First-principles data

Hf15WO32 [P1, #1] by DFT-r2SCAN → density 10.16 g/cm³, energy above competing phases 24 meV/atom, cohesive energy 7.72 eV/atom
Nb2InC MAX phase (0001) by BEEF-vdW, on RPBE's structures → adsorption energy of H by BEEF-vdW -1.05 eV, adsorption energy of OH by BEEF-vdW -2.09 eV, adsorption energy of H less that of OH by BEEF-vdW 1.04 eV
GdNi2Al3 [P6/mmm, #191] by DFT-r2SCAN → formation energy -0.7 eV per atom
MgTi16Fe15 [Fm-3m, #225] by DFT-r2SCAN → formation energy -0.2 eV per atom
Cd31Be8RhTe40 [P1, #1] by r2SCAN+rVV10 → shear modulus 17 GPa, Young's modulus 46 GPa
orthorhombic perovskite SmScO3 by DFT-r2SCAN → formation energy -3.8 eV per atom
GePN3 [P21] by DFT-HSE06 → computed least direct gap 5.52 eV
La2Ni3Ir [R-3m] by DFT-r2SCAN → density 10.57 g/cm³, energy above competing phases 20 meV/atom, cohesive energy 5.25 eV/atom, states at Fermi level 0.71 per eV per atom